Calculated properties

reaction Ru(dmbd)* + O* → Ru* + CH3C(CH2)C(CH2)(CH3)O* on Ru(10-11), dmbd: 2,3-dimethylbutadiene / harmonic transition-state theory on optB88-vdW//rev-vdW-DF2 (remark: the same calculation in rev-vdW-DF2 missed its lab check on barriers; the saddle is only one stage's, and another may be higher; DFT didn't follow the whole path) / log₁₀(k1/s⁻¹), forward step, per site with θ = 1 for each adsorbed reactant, T = 200 °C: -16.4 / log₁₀(k1/s⁻¹), forward step, per site with θ = 1 for each adsorbed reactant, T = 300 °C: -11.5 / log₁₀(k1/s⁻¹), forward step, per site with θ = 1 for each adsorbed reactant, T = 400 °C: -8.1 / log10 of the reverse rate constant in s⁻¹ at 300 °C, per site at unit coverages: -2.0